First-principles data

crystal; system; functional; remark; log10 R_uptake(bare Si) − log10 R_uptake(SiO₂) at 400 °C; log10 R_uptake(bare Si) − log10 R_uptake(SiO₂) at 500 °C
bare Si(100), with buckled dimers (p(2×2)) versus amorphous SiO2 with 4.1 OH per nm²; initial uptake of Ge2H6 with no inhibitor, precursor at 10 Pa; transition-state theory on r2SCAN+rVV10 (no better than guessing on published processes); "this method missed its lab check on sticking probabilities; first steps on ideal surfaces, not a film's selectivity; one patch of a glass that a learned potential made; the slab has a lower form; this approach missed its lab check on selectivity"; 13.4; 11.9